Calculated properties

Al3GaSSe2Te (space group #6) / PET-MAD-S 1.6+D3(BJ) (machine-learned potential) / bulk modulus B0 32 GPa
Cu5SbTe2 (space group #139) / SOGGA / density of states N(E) averaged over approximately EF ± 0.2 eV 0.402 states/eV per atom